G0W0@ωB97X-D3(BJ)//ωB97X-D3(BJ) predicts that gaseous SbMe2Ph (name: dimethyl(phenyl)antimony) (remark: not checked against measurements) has a binding energy of occupied level 2 (counted from the highest, with levels of like energy grouped) of 9.1 eV, a binding energy of occupied level 3 (counted from the highest, with levels of like energy grouped) of 10.3 eV, a binding energy of occupied level 4 (counted from the highest, with levels of like energy grouped) of 10.7 eV, a binding energy of occupied level 5 (counted from the highest, with levels of like energy grouped) of 12.2 eV, a binding energy of occupied level 6 (counted from the highest, with levels of like energy grouped) of 12.6 eV and a binding energy of occupied level 7 (counted from the highest, with levels of like energy grouped) of 13.2 eV.
RPBE on r2SCAN geometries predicts that Co solute in hexagonal niobium disilicide [P6222] (Δμi ≤ 0 and vacancy E_f ≥ 0 as the only bounds on the rich limits, no limits from other compounds) (remark: the same calculation in r2SCAN missed its lab check) has an equilibrium activation energy of diffusion by Si vacancies, from its most stable site (Nb-rich) of 2.02 eV and an equilibrium activation energy of diffusion by Si vacancies, from its most stable site (Si-rich) of 3.69 eV.
r2SCAN on r2SCAN+rVV10 geometries gives the adsorbed product of the step O-H* + GaCl3 → O-GaCl2* + HCl on hydroxylated wurtzite ZnO(0001) surface with 5.6 OH per nm² in bridge sites (surface coverage 0.92 nm⁻²) (remark: the slab has an unscreened polarization field; the product may have lower forms) a shift of the vacuum level by the adsorbate (relative to the adsorbate-free surface) of 1.64 eV.
r2SCAN+rVV10 gives the removal of one surface atom as NH3(g) on AlN(10-10) whose top Al and N atoms carry one OH and one H respectively, after adsorbing 6.5 HCl per nm² (0.93 nm² surface cell) (remark: not checked against measurements; a rebuilt layer, which a real surface needn't reach; an upper bound; the starting surface has a lower form) a removal energy (at the easiest site found, with any ligands taken from the surface) of 0.68 eV.
LAK on r2SCAN geometries predicts that an In atom (bonded to 5 O at 2.09 to 2.21 Å) in indium gallium oxide (amorphous, 1 In per 1 Ga) (undefected host, quenched structure no. 5) (remark: such values missed their lab check, which had only other elements; a learned potential made the glass) has a quadrupole coupling C_Q of ¹¹⁵In of 83 MHz.
PBEsol on HSE06 geometries gives Cr on La's site in hexagonal La2O3 [P-3m1] (charge -1, spin 2, about C1 symmetry, nucleus: La with 7 O at 2.34 to 2.77 Å, 4.03 Å from the atom with the most spin) (remark: hardly checked against measurements for such a metal; the isotropic part lacks core polarization) an isotropic ¹³⁹La hyperfine coupling a of 2.18 MHz and an axial ¹³⁹La hyperfine coupling b (A∥ = a + 2b) of 0.34 MHz.
PBEsol on rescaled r2SCAN geometries predicts that a substrate-free layer, 0.71 nm thick, parallel to the (0001) plane of hexagonal tungsten carbide [P-6m2] (thickness 5 atomic layers, two W-terminated surfaces, plus an ordered top-side N adlayer, areal density 6.8 at./nm²) has a density of states at the Fermi level (per atom of the conductor) of 0.335 states/(eV atom).
r2SCAN molecular dynamics predicts that one impact of a neutral 25 eV Ne atom on initially bare Si(100), with buckled dimers (p(2×2)), after adding 13.5 F per nm² (incident along the normal, aimed at a point 0.1 Å from the highest Si atom, on a line that passes 1.30 Å from F 0.8 Å above the top and 1.50 Å from F 0.6 Å above the top, slab at 0 K, depths below the host's highest atom, negative above it) (remark: one trajectory, not a mean) has a kinetic energy of the projectile (at 34.4 fs) of 5.32 eV, a kinetic energy of the projectile (at 43.4 fs) of 5.54 eV, a kinetic energy of the projectile (at 52.3 fs) of 5.59 eV, a kinetic energy of the projectile (at 61.2 fs) of 5.60 eV and a kinetic energy of the projectile (at 70.1 fs) of 5.59 eV.
ωB97M-V//ωB97X-D3(BJ) gives the gas-phase dissociative electron attachment e⁻ + Ni(OH)(iPr-amd) → Ni(iPr-amd)⁻ (rearranged) + OH (iPr-amd: N,N'-diisopropylacetamidinato) (remark: not checked against measurements; spin-contaminated; lacks the spin-orbit correction) a thermochemical threshold energy at 0 K of 3.43 eV.
LAK on r2SCAN geometries gives an In atom (bonded to 4 O and 1 H; to 4 O without the defect; 1.94 Å from the defect) at interstitial H (charge -1; as H on metal; nearest metals In at 1.8 Å, In at 1.9 Å, In at 2.1 Å, Zn at 3.1 Å and In at 3.4 Å) in indium zinc oxide (amorphous, 5 In per 1 Zn) (remark: such values missed their lab check, which had only other elements; a learned potential made the glass; the structure isn't a minimum in HSE06; usually not the lowest form at this charge) a quadrupole coupling C_Q of ¹¹⁵In of -185 MHz.
ωB97M-V//ωB97X-D3(BJ) gives the gas-phase dissociation CoH(iPr-amd)⁺ → CoH⁺ + iPr-amd (iPr-amd: N,N'-diisopropylacetamidinato) (remark: not checked against measurements; a ground state's spin is unsure) a dissociation energy at 0 K of 4.29 eV.
LAK on r2SCAN geometries gives 3C-SiC (F-43m) with Mn on 3.12% of the C sites (1.5×10²¹ cm⁻³) (periodic array of neutral dopants, at the undoped r2SCAN lattice, site symmetry m, no spin-orbit coupling) (remark: not checked against measurements; another form is close in energy, and other methods may prefer it; the valence band edge is ill-defined) a theoretical mean energy of the second-lowest minority-spin Mn d level in the gap (above the valence band edge) of 1.21 eV, a theoretical bottom of the second-lowest minority-spin Mn d level in the gap (above the valence band edge) of 1.07 eV, a theoretical top of the second-lowest minority-spin Mn d level in the gap (above the valence band edge) of 1.26 eV, a filling of the second-lowest minority-spin Mn d level in the gap of 100 % and a share on Mn of the second-lowest minority-spin Mn d level in the gap of 62 %.
harmonic transition-state theory on rev-vdW-DF2 predicts that the reaction Al(CH3)2(Cp)* → Al(CH3)2* + (Cp)* on Al/Cu-terminated η2-CuAl(001) (axes b < c < a) (remark: this method missed its lab check on barriers) has a log10 of the forward rate constant in s⁻¹ (200 °C) of 10.9, a log10 of the forward rate constant in s⁻¹ (300 °C) of 11.0, a log10 of the forward rate constant in s⁻¹ (400 °C) of 11.0, a log10 of the backward rate constant in s⁻¹ (300 °C, per site at unit coverages) of 8.4 and a log10 of the reaction probability per collision from the gas (300 °C) of 0.0.
r2SCAN+rVV10 gives the band of the bend of OH bonded to Hf and Si (mixed with the Si-O stretch of O bonded to Hf and Si; 2 modes per cell) at the reacting site after the step O-HfI3* + NH3 → O-HfI2(NH2)* + HI (earlier: HfI4 binds at O-H and loses I as HI) on (101)-oriented alpha-cristobalite SiO2 with 4.9 Q3 Si-OH surface sites per nm² (cell area 1.6 nm²) (remark: such values missed their lab check in r2SCAN+rVV10; the product may have lower forms) a harmonic wavenumber of the band's lowest mode of 1026 cm-1, a harmonic wavenumber of the band's highest mode of 1049 cm-1, a harmonic wavenumber (as seen by a field normal to the surface) of 1047 cm-1 and a harmonic wavenumber (as seen by a field parallel to the surface) of 1027 cm-1.
ωB97M-V//r2SCAN+rVV10 predicts that the etch reaction PbF2(s) + 2 HNMe2(g) → Pb(NMe2)2(g) + 2 HF(g) of bulk PbF2 [Fm-3m] (remark: only r2SCAN+rVV10 has a lab check's verdict) has an overall reaction energy per atom removed of 4.32 eV.
DD-RSH-CAM predicts that Er on Mo's site in 2H-MoSe2 [P63/mmc] has a distance from the Er atom to its nearest neighbour, Se (charge 0) of 2.69 Å, a displacement of the Er atom from the lattice site (charge 0) of 0.01 Å, a distance from the Er atom to its nearest neighbour, Se (charge -1) of 2.69 Å, a displacement of the Er atom from the lattice site (charge -1) of 0.02 Å, a distance from the Er atom to its nearest neighbour, Se (charge -2) of 2.69 Å and a displacement of the Er atom from the lattice site (charge -2) of 0.03 Å.
PBEsol predicts that antisite mixing between the sublattices of orthorhombic scandium monosilicide [Cmcm] (degree of long-range order η = 0.75, 1 for perfect order, 0 for a random alloy) (remark: the lattice partly rebuilt itself on relaxing; a cell changed shape, which a film might not allow; not fully relaxed) has a shortest distance from Sc to the nearest Sc of 2.76 Å, a shortest distance from Sc to the nearest Si of 2.46 Å and a shortest distance from Si to the nearest Si of 2.26 Å.
r2SCAN+rVV10 gives a Hf atom (in C10H10ClHf; bonded to Cl and 10 C, and to O of the surface) of reacted HfCp2Cl2 (split into C10H10ClHf (on O) and Cl (on Zr)) on hydroxylated monoclinic ZrO2(-111) surface (4.5 bridging OH/nm²) (surface coverage 0.75 nm⁻²) (remark: other products may be lower) a bond length Hf-Cl of 2.43 Å, a shortest bond length Hf-C of 2.47 Å, a longest bond length Hf-C of 2.54 Å, a bond length Hf-O (to the surface) of 2.01 Å and a height above the adsorbate-free surface's top heavy atom of 2.8 Å.
r2SCAN ΔSCF on r2SCAN+rVV10 geometries gives a surface O atom (bonded to Ga and In, and to Ta of the adsorbate; 0.4 Å below the adsorbate-free surface's top heavy atom) beside the adsorbed product of the step O-H* + Ta(NtBu)(NEt2)3 → O-Ta(NtBu)(NEt2)2* + HNEt2 on amorphous InGaZnO4 with a surface OH density of 6.9 nm⁻² (surface coverage 0.86 nm⁻²) (remark: its lab check passed, but had no case like this; one small patch, and a learned potential made the glass; the surface is metastable, as it has a lower form; the product may have lower forms) a core-level O 1s binding energy (from the vacuum level of the adsorbate-free surface, calibrated to one measured line) of 534.90 eV, a core-level O 1s binding-energy shift (relative to the substrate's own line) of 0.35 eV, an initial-state part of the O 1s shift (relative to the substrate's own line) of 0.18 eV and a final-state (screening) part of the O 1s shift (relative to the substrate's own line) of 0.17 eV.
r2SCAN+rVV10 with HSE06 band edges gives Bi-site Sb in rhombohedral bismuth selenide [R-3m] (best-case growth conditions for incorporation, μ_Sb = 0 eV and μ_Bi = -0.37 eV with the elemental standard states as zero) (remark: not converged with the cell's size; not checked against measurements) a formation energy with Fermi level at valence band top (charge +2) of 0.82 eV.
RPBE//r2SCAN+rVV10 gives the reaction AlCl3(py)2* + 3 H* (on O) → Al vacancy holding 3 H + AlCl3(py)2(g) (py = pyridine) at a top Al atom (originally bonded to 3 O) on amorphous Al2O3 at zero adsorbate coverage (1.11 nm² surface cell) (remark: not checked against measurements; a state may be metastable; crowded by its periodic images; one patch of a glass that a learned potential made) a desorption energy of the etch product of 0.27 eV.
HSE06 gives oxygen interstitial close to the amorphous Al2O3/amorphous InGaZn4O7 interface (4.3 Å into the amorphous InGaZn4O7 from interface 1, bonded to 1 Ga + 1 In + 2 Zn at charge 0, bonded to 2 Al + 1 In + 1 Zn at charge -2) (remark: one site in one model; a metastable level; the glass itself may hold the carrier; includes a wider rearrangement of the stack; not converged with the cell's size; its depth differs with its charge; this method missed its lab check) a transition level above valence band of amorphous InGaZn4O7 (-1/-2) of 0.79 eV, a transition level below conduction band of amorphous InGaZn4O7 (-1/-2) of 1.69 eV, a transition level above valence band of amorphous Al2O3 (-1/-2) of 0.58 eV and a transition level below conduction band of amorphous Al2O3 (-1/-2) of 4.86 eV.
r2SCAN + T-matrix and Boltzmann transport gives O-site As in rutile tin dioxide [P42/mnm] (q = +3, As relaxed into a vacancy–As_i-like complex, phonon–electron scattering omitted, n_def = 1 × 10^20 cm^-3, directional avg.) (remark: this method missed its lab check on dopants that give free carriers; the defect's scattering is probably a little low) a lattice thermal conductivity at 300 K (free paths limited by boundaries to 20 nm) of 7.79 W/(m K), a lattice thermal conductivity at 300 K (free paths limited by boundaries to 100 nm) of 11.4 W/(m K) and a lattice thermal conductivity at 300 K (free paths limited by boundaries to 1000 nm) of 15.7 W/(m K).
rev-vdW-DF2//r2SCAN+rVV10 predicts that the reaction YCl3* + TMEDA(g) → YCl3(TMEDA)* (TMEDA = tetramethylethylenediamine) at a top Y atom (originally bonded to 5 O) on bare bixbyite-type Y2O3(111) (1.94 nm² surface cell) (remark: not checked against measurements; a state may be metastable) has a reaction energy of the ligand's uptake of -0.69 eV.